DFT results

| Crystal | Symmetry | Functional | Remark | top zone-centre optical mode [1/cm] |
|---|---|---|---|---|
| ordered Mg₀.₅Hg₀.₅O | R3̄m | MACE-MPA-0 (machine-learned potential) | without LO-TO splitting | 643 |